DFT results

Task: estimate the HSE06 result for a neutral vacancy on the Ga sublattice in TiIrRhGa (space group I4̄m2) (32-atom cell, from the pure elements) (remark: doubtful: it includes the strain energy of another functional's geometry).
Answer: energy of formation 3.41 eV

Q: What does PBEsol give for CoRu₂PtNi₃ (space group Imm2)?
A: The volume per atom is 12.0 Å³ per atom.

Q: What does HSE06 give for a La₂Sc₂Sb₂P(100) slab (space group I4/mmm) (4.8 Å film)?
A: The DOS near E_F (about ±0.2 eV) is 0.896 states/eV per atom.

Task: estimate the r2SCAN+SOC result for Sc substituting for Ca in CaMgNiGe2 (space group I-4m2) (1 in 5).
Answer: substitution energy E_sub -0.08 eV

Q: What does PBEsol give for the (11-20) surface of Fe2PtNi (space group R-3m) (5.2 Å film)?
A: The magnetic moment is 1.69 Bohr magnetons per atom.

Q: What does r2SCAN+SOC give for a neutral Ba vacancy (9-fold site) in Ba3Ti2S7 (space group I4/mmm) (24-atom cell)?
A: The calculated energy of the lowest unoccupied state relative to the highest occupied state is 0.000 eV.

Task: estimate the HSE06 result for Ta₂PtPd₄ (space group C2/m) (remark: doubtful: it includes the strain energy of another functional's geometry).
Answer: formation energy per atom -0.65 eV per atom

Task: estimate the LDA result for a Ti₂TaW₂Mo₄(100) slab (space group C2/m) (19.1 Å film).
Answer: DOS near E_F (about ±0.2 eV) 0.844 states/eV per atom

Task: estimate the HSE06 result for a substitutional Sc impurity at the Zr site (next to 8 In, 1 Mg and 3 Zr) in MgZr₅In₆ (space group P1̄) (1 in 10).
Answer: substitution energy E_sub -0.22 eV

Q: What does r2SCAN give for a Cs₂SnCl₃Br(100) slab (space group I4mm) (5.5 Å film)?
A: The EA is 1.70 eV.

Task: estimate the LDA result for a neutral vacancy on the Te sublattice (site 6 of 7) in ordered ZnS₀.₁₂₅Te₀.₈₇₅ (space group R3m) (48-atom cell, from the pure elements) (remark: doubtful: it includes the strain energy of another functional's geometry).
Answer: energy of formation 3.46 eV

Task: estimate the PET-OMat-S (machine-learned potential) result for a substitutional Pd impurity at the Pt site in Ir₂Pt (space group P3̄m1) (1 in 9).
Answer: substitution energy E_sub 0.01 eV

Q: What does MACE-MPA-0 (machine-learned potential) give for a ZrNiCuAl(112̄0) slab (space group P6̄m2) (6.2 Å film)?
A: The surface formation energy is 1.74 J m⁻².

Task: estimate the LDA result for the (010) surface of CdHg4ZnS6 (space group Cm) (6.1 Å film) (remark: doubtful: it includes the strain energy of another functional's geometry).
Answer: surface formation energy 0.40 J m⁻²

Task: estimate the PBEsol+DMFT result for a TiWO₃(001) slab (space group C2/m) (13.3 Å film).
Answer: largest paramagnetic-state d-shell local moment at long times 0.674 Bohr magnetons, largest instantaneous d-shell magnetic moment 1.473 Bohr magnetons and QP mass enhancement 1.673

Task: estimate the BLYP result for an OsRuP₄(110) slab (space group P2/m) (5.0 Å film).
Answer: ionisation energy 4.34 eV

Task: estimate the HSE06 result for a neutral O interstitial in AgGa2Se4 (space group P-42m) (28-atom cell).
Answer: DOS near E_F (about ±0.4 eV) 0.267 states/eV per atom

Q: What does PBEsol give for MnFe₂Ni (space group P3m1)?
A: The formation energy per atom is -0.01 eV per atom.

Q: What does vdW-DF-C09 give for BaCuSn2 (space group Cmcm)?
A: The volume per atom is 26.9 Å³ per atom.

Task: estimate the HSE06 result for a BaLaPd₂Sb₂(112̄0) slab (space group P3̄m1) (6.8 Å film) (remark: doubtful: it includes the strain energy of another functional's geometry).
Answer: surface formation energy 0.95 J m⁻²

Task: estimate the PBEsol result for a MnP-type WP(010) slab (4.8 Å film).
Answer: vacuum work function 4.69 eV

Task: estimate the BEEF-vdW result for a (100) film of SrScHfPt₂ (about 9 Å thick).
Answer: calculated electronic band gap 0.00 eV

Q: What does HSE06 give for an Ag₈Al₃(100) slab (space group C2/m) (8.8 Å film)?
A: The DOS near E_F (about ±0.2 eV) is 0.260 states/eV per atom.

Task: estimate the PET-MAD-S 1.6 (machine-learned potential) result for BaAg3Sn (space group I4mm).
Answer: volume per atom 26.2 Å³ per atom

Q: What does HSE06 give for a neutral Cu-on-As antisite (site 1 of 3) in Ca₂Pt₃CuAs₄ (space group P4̄m2) (30-atom cell, from the pure elements) (remark: doubtful: it includes the strain energy of another functional's geometry)?
A: The energy of formation is 0.55 eV.

Q: What does MS0 give for Cd2Al8As7PS2 (space group Pm)?
A: The m_e* is 0.35 mₑ.

Task: estimate the HSE12s result for Hf substituting for Zr (site 1 of 2) in Zr4TiC5 (space group C2/m) (1 in 12).
Answer: DOS near E_F (about ±0.4 eV) 0.111 states/eV per atom

Q: What does HSE06 give for an Au₇CuAl₂(100) slab (space group I4/mmm) (4.1 Å film)?
A: The calculated electronic band gap is 0.00 eV.

Task: estimate the SevenNet-l3i5 (machine-learned potential) result for Sr₂Ba₃CdPb₂Te₈ (space group C2/m).
Answer: highest zone-center phonon frequency of the computed cell 123.3 1/cm

Task: estimate the PET-MAD-S 1.6 (machine-learned potential) result for ScNbB₃ (space group Cmcm).
Answer: polycrystalline shear modulus in the Voigt-Reuss-Hill approximation 179.3 GPa, modulus of elasticity (Hill average) 411.7 GPa, Poisson's ratio ν_H in the Hill approximation 0.148, aggregate compressional wave velocity V_P 9.016 km/s, S-wave velocity of the polycrystalline material 5.795 km/s and Debye temperature from elastic constants 862.7 K

Q: What does mBEEF give for a RuPtNi₂(110) slab (space group P4/mmm) (11.2 Å film)?
A: The calculated electronic band gap is 0.00 eV.

Q: What does PET-MAD-S 1.6 (machine-learned potential) give for BaSrCd2Sb2Br2 (space group P2/m)?
A: The polycrystalline shear modulus in the Voigt-Reuss-Hill approximation is 13.27 GPa, the modulus of elasticity (Hill average) is 33.65 GPa, the highest zone-center phonon frequency of the computed cell is 149.9 1/cm, the Poisson's ratio ν_H in the Hill approximation is 0.268, the aggregate compressional wave velocity V_P is 2.833 km/s and the S-wave velocity of the polycrystalline material is 1.594 km/s.